Compound	Functional	Remark	Log10 of the rate constant in cm³ molecule⁻¹ s⁻¹ (100 °C, high-pressure limit)	Log10 of the rate constant in cm³ molecule⁻¹ s⁻¹ (200 °C, high-pressure limit)	Log10 of the rate constant in cm³ molecule⁻¹ s⁻¹ (300 °C, high-pressure limit)	Log10 of the rate constant in cm³ molecule⁻¹ s⁻¹ (400 °C, high-pressure limit)
protolytic ligand substitution of MoBr4(g) with CH3CH(CH3)OH(g) that produces Mo(CH3CH(CH3)O)Br3(g) and releases HBr(g)	transition-state theory with Eckart tunneling on PBE0-D3(BJ)//ωB97X-D3(BJ)	the same calculation in ωB97M-V missed its lab check on rates	-14.8	-14.8	-14.7	-14.7